Crystal; Symmetry; System; Method; Remark; Formation energy [eV]; lab value
ordered NbWS₂.₅Se₁.₅; P3m1; neutral S antisite on the W site (next to 3 S and 3 Se), 36-atom supercell, referenced to the pure elements; PBE+D3(BJ); -; 5.25; -
TiWSe₂Te₂; P3m1; neutral vacancy on the Ti sublattice, 24-atom supercell, referenced to the pure elements; PET-OMAD-S (machine-learned potential); doubtful: it includes the strain energy of another functional's geometry; 3.18; -
ordered Ge₀.₂₅Si₀.₇₅; P2/m; neutral vacancy on the Si sublattice (next to 4 Si), supercell of 32 atoms, under germanium-rich conditions; PET-OMat-S (machine-learned potential); -; 3.55; -
Zr₂ScC₃; I4/mmm; neutral interstitial B atom, 30-atom supercell, referenced to the pure elements; PET-MAD-S 1.6 (machine-learned potential); -; -0.44; -
AlGa₅P₃Sb₃; P3m1; neutral vacancy on the Ga sublattice (site 4 of 5), 36-atom supercell, referenced to the pure elements; PBE; doubtful; 3.18; -
ordered Sn₀.₂₅Ge₀.₇₅Se₀.₅Te₀.₅; Pm; neutral Te antisite on the Se site (3-fold site), 32-atom supercell, referenced to the pure elements; PBE; -; 0.37; -
AlIn₂YO₆; R3; neutral vacancy on the O sublattice (site 2 of 2), 40-atom supercell, referenced to the pure elements; PBEsol; -; 4.53; -
CoNi2Si6; P-3m1; neutral Si vacancy (next to 1 Co and 3 Ni), 36-atom cell, from the pure elements; PBEsol; -; 1.86; -
K₂Sb₂ZrS₆; P-3; neutral Sb self-interstitial, 33-atom supercell, referenced to the pure elements; PBE; doubtful: it includes the strain energy of another functional's geometry; 2.54; -
C49 titanium disilicide; Cmcm; neutral vacancy on the Si sublattice (8-fold site), supercell of 30 atoms, under titanium-rich conditions; MACE-MPA-0 (machine-learned potential); -; 1.00; -
WMoSi2C4; P3m1; neutral C vacancy (next to 3 Mo and 1 Si), 32-atom cell, from the pure elements; PBEsol; -; 0.73; -
Ba2AlTaO6; P4/mmm; neutral O vacancy (next to 1 Al and 1 Ta), 40-atom cell, from the pure elements; PBE; -; 5.67; -
β-WB; Cmcm; neutral B vacancy, 28-atom cell, W-rich; PET-OMAD-S (machine-learned potential); -; -0.20; -
Ge₂Si₅C; I-4; neutral Ge antisite on the Si site (next to 1 C), 32-atom supercell, referenced to the pure elements; PET-OMAD-S (machine-learned potential); -; 0.29; -
NaLiTaNbO6; R3; neutral Na vacancy, 40-atom cell, from the pure elements; r²SCAN; doubtful: it includes the strain energy of another functional's geometry; 5.06; -
α-lithium nitride; -; neutral interstitial H atom, +1% biaxial (0001) strain, 32-atom supercell, Li-rich conditions; PET-OMat-S+D3(BJ) (machine-learned potential); -; -0.20; -
ordered Ta₀.₅Nb₀.₅P; Cm; neutral P antisite on the Ta site (site 1 of 3), 36-atom supercell, referenced to the pure elements; MACE-MPA-0 (machine-learned potential); -; 2.98; -
NbSSe; Pm; neutral vacancy on the Nb sublattice (next to 4 S and 2 Se), 36-atom supercell, referenced to the pure elements; PET-MAD-S 1.6 (machine-learned potential); doubtful: it includes the strain energy of another functional's geometry; 5.21; -
rock-salt zirconium mononitride; Fm-3m; neutral interstitial H atom, supercell of 32 atoms, under nitrogen-rich conditions; optB86b-vdW; doubtful: it includes the strain energy of another functional's geometry; 1.36; -
ordered NbS₀.₅Se₁.₅; P3m1; neutral vacancy on the Nb sublattice (next to 6 Se), 24-atom supercell, referenced to the pure elements; PBE+D3(BJ); -; 4.36; -
SnSi₅C₆; P3m1; neutral Sn antisite on the Si site (site 4 of 5), 48-atom supercell, referenced to the pure elements; r²SCAN; doubtful: it includes the strain energy of another functional's geometry; 2.48; -
MgI2O6; P3; neutral Li interstitial, 27-atom cell, from the pure elements; vdW-DF-cx; doubtful: it includes the strain energy of another functional's geometry; -2.39; -
Al₅GaN₆; P3m1; neutral vacancy on the Al sublattice (site 4 of 5), 48-atom supercell, referenced to the pure elements; SevenNet-0 (machine-learned potential); -; 8.95; -
HfPtSe2Te2; -; neutral Pt vacancy in a sheet, 36-atom cell, from the pure elements; PET-OMat-S (machine-learned potential); -; 2.02; -
α-zirconium; -; neutral lattice vacancy, 36-atom supercell, referenced to the pure elements; PET-MAD-S 1.6 (machine-learned potential); -; 2.13; Zr (β (bcc), Im-3m): vacancy formation energy = 1.75 eV
ordered W₀.₅Mo₀.₅Te₂; P2₁/m; neutral vacancy on the W sublattice, 24-atom supercell, referenced to the pure elements; PET-OMAD-S (machine-learned potential); doubtful: it includes the strain energy of another functional's geometry; 1.48; -
Sc3InGa2N6; P3m1; neutral Sc-on-In antisite, 48-atom cell, from the pure elements; r²SCAN; -; -4.57; -
SnSi₅; P3m1; neutral vacancy on the Si sublattice (site 2 of 5), supercell of 24 atoms, under tin-rich conditions; LDA; doubtful: it includes the strain energy of another functional's geometry; 3.20; -
SnSi7C8; Cm; neutral C vacancy (site 5 of 8), 32-atom cell, from the pure elements; r²SCAN; -; 4.84; -
Ge3Si; P-6m2; neutral Ge vacancy (site 2 of 3), 32-atom cell, Ge-rich; LAK; -; 2.63; -
ordered Ge₀.₁Si₀.₉; R3m; neutral interstitial Ar atom, supercell of 40 atoms, under germanium-rich conditions; r²SCAN; doubtful: the cell, or its vacuum, may be too small for this result; 5.91; -
face-centered cubic iridium; -; neutral lattice vacancy, 27-atom supercell, referenced to the pure elements; PBE; -; 2.10; Ir (Fm-3m): vacancy formation energy = 1.97 eV